First-principles data

Rb₂LiAlH₆ in P3̄m1 by r²SCAN => per-atom electron population of the occupied Rb(4p) states 6.0, DOS-weighted average of E − E_VBM over occupied Rb 4p states -10.46 eV, per-atom electron population of the occupied Al(3p) states 2.3, DOS-weighted average of E − E_VBM over occupied Al 3p states -2.72 eV, per-atom electron population of the occupied H(1s) states 1.4, DOS-weighted average of E − E_VBM over occupied H 1s states -1.99 eV
Mg₂RhPd in P4/mmm by r²SCAN => resistivity–mean free path product along the worst axis 14.7 ×10⁻¹⁶ Ω m²
BaPd₂Sb₂ in I4/mmm by r²SCAN+rVV10 => ħω_p (intraband, unscreened) 4.02 eV, unscreened plasma energy (minimum over polarisation directions) 3.04 eV, lowest plasmon excitation energy 11.88 eV, fraction of incident sunlight absorbed by an opaque specimen 48 %, visible light transmittance of a 10 nm film 40 %, hyperbolic window width 0.00 eV
Cr₃TeI₇ in P3m1 by r²SCAN+U+rVV10 => μ0M 0.29 T